DFT results

1. indium monoarsenide (InAs), (110)-oriented film, ≈9 Å thick, As → Sb substitution at the outermost As sites: PBEsol average nearest-neighbor distance ⟨dNN⟩ 2.652 Å, z_max − z_min of the atomic positions 7.539 Å, first-neighbor distance from a substitutional site to the film's host atoms 2.766 Å
2. copper indium ditelluride (CuInTe₂) [I4̄2d], (110) surface plane, slab thickness = 8.9 Å: r2SCAN average nearest-neighbor distance ⟨dNN⟩ 2.597 Å, height difference between the highest and lowest nuclei in the film 7.059 Å, shortest interatomic distance 2.497 Å
3. sinoite (disilicon dinitride oxide), (110) surface plane, slab thickness = 9.3 Å: LDA average nearest-neighbor distance ⟨dNN⟩ 1.647 Å, height difference between the highest and lowest nuclei in the film 7.777 Å, shortest interatomic distance 1.600 Å
4. RuCoGeSi [P2₁], (100) surface plane, slab thickness = 9.3 Å: PBEsol average nearest-neighbor distance ⟨dNN⟩ 2.357 Å, height difference between the highest and lowest nuclei in the film 7.635 Å, shortest interatomic distance 2.306 Å
5. orthorhombic YTiO₃, (001) surface plane, slab thickness = 5.2 Å: LDA average nearest-neighbor distance ⟨dNN⟩ 1.963 Å, height difference between the highest and lowest nuclei in the film 4.148 Å, shortest interatomic distance 1.837 Å
6. K₄ZnP₂ [R3̄m], (112̄0) surface plane, slab thickness = 11.3 Å: PBE average nearest-neighbor distance ⟨dNN⟩ 2.785 Å, height difference between the highest and lowest nuclei in the film 8.641 Å, shortest interatomic distance 2.219 Å
7. PdNi₅ [C2/m], (100) surface plane, slab thickness = 6.2 Å: PBE average nearest-neighbor distance ⟨dNN⟩ 2.504 Å, height difference between the highest and lowest nuclei in the film 4.216 Å, shortest interatomic distance 2.492 Å
8. tungsten monophosphide (WP) [I4₁md], (110) surface plane, slab thickness = 3.4 Å: PBEsol average nearest-neighbor distance ⟨dNN⟩ 2.382 Å, height difference between the highest and lowest nuclei in the film 2.796 Å, shortest interatomic distance 2.372 Å
9. nickel monoaluminide (NiAl) [R3̄m], (101̄0) surface plane, slab thickness = 4.7 Å: PBE average nearest-neighbor distance ⟨dNN⟩ 2.369 Å, height difference between the highest and lowest nuclei in the film 3.871 Å, shortest interatomic distance 2.356 Å
10. antimony(III) selenide (Sb₂Se₃) [Pnma], ultrathin sheet, 1L nanosheet: PBE+D3(BJ) average nearest-neighbor distance ⟨dNN⟩ 2.718 Å, z_max − z_min of the atomic positions 6.291 Å, a 3.993 Å, cell parameter along the b axis 9.688 Å
11. silver tin diselenide (AgSnSe₂) [R3̄m], (112̄0) surface plane, slab thickness = 4.1 Å: PBE average nearest-neighbor distance ⟨dNN⟩ 2.632 Å, height difference between the highest and lowest nuclei in the film 2.064 Å, shortest interatomic distance 2.616 Å
12. CsTlI2 [P-3m1], (10-10) surface, 4.5 Å film: PBE average nearest-neighbor distance ⟨dNN⟩ 3.523 Å, height difference between the highest and lowest nuclei in the film 2.096 Å, shortest interatomic distance 3.455 Å